Simulation summary

Task: estimate the DFT (r2SCAN) result for substitutional As on the Si site at the Si core of a Lomer dislocation in carborundum (SiC) (space group F-43m) (Burgers vector 1/2⟨110⟩, line along ⟨110⟩, glide plane (001), core structure: 5/7 ring, one defect per 12.3 Å of line) (remark: the crystal between the cell's cores is strongly sheared).
Answer: shortest bond length of As at the dislocation core in the +1 charge state 1.87 Å, Löwdin charge on As at the dislocation core in charge state +1 0.86 e, distance of the lowest-energy site from the dislocation core centre, charge state +1 2.4 Å and excess Voronoi volume, in the undecorated dislocation core, of the lowest-energy site for defect charge +1 13.5 %